First-principles data

additional Ar atom in a-Ti35Al15N50, average over simulation cells by r²SCAN (remark: not checked against measurements; a site's energy may be too low, if the glass itself settled; a cell of the glass isn't fully settled; the settled glass's own saddles weren't calculated, which makes the barrier unsure; a most stable site has a host atom moved to another place, and a lower one may have been missed; an unconverged hop may be higher; the glass itself settled at a site, which makes this unsure; a learned potential made the glass) → zero-point correction to the activation energy of diffusion 0.00 eV